First-principles data

crystal  symmetry  system  functional  result
AlCTi2  P63/mmc  Au(Al) defect  DFT-r2SCAN  QTAIM atomic charge q(Au) -1.95 e; magnetic moment on the Au atom 0 μ_B; defect relaxation volume 0.9 Å³; shortest gold-titanium distance 2.89 angstrom; shortest gold-aluminum distance 3.02 angstrom
IrO2  P42/mnm  Au(O) defect  DFT-r2SCAN  QTAIM atomic charge q(Au) 0.20 e; magnetic moment on the Au atom 0 μ_B; defect relaxation volume 13.5 Å³; shortest gold-iridium distance 2.33 angstrom; shortest gold-oxygen distance 2.34 angstrom